Q: What does DFT-HSE06 give for BiF3 in Imm2?
A: The calculated energy gap is 6.58 eV.

Task: estimate the r²SCAN+U shifted to the HSE06 gap result for CaTiW(PO4)3 in Cc.
Answer: static refractive index n(0) 1.78, clamped-ion dielectric permittivity ε(∞) 3.17, 589 nm refractive index 1.90, Δn(λ → ∞) 0.070, 589 nm birefringence 0.113 and threshold energy for direct absorption of 1 per micrometer 2.07 eV

Q: What does DFT-r2SCAN give for AlCo3Mn2 in Cmmm?
A: The local magnetic moment on Mn is 2.95 Bohr magnetons and the local magnetic moment on Al is -0.10 Bohr magnetons.

Task: estimate the DFT-r2SCAN result for NpK3O4 in P2/c.
Answer: formation energy per atom -2.47 eV per atom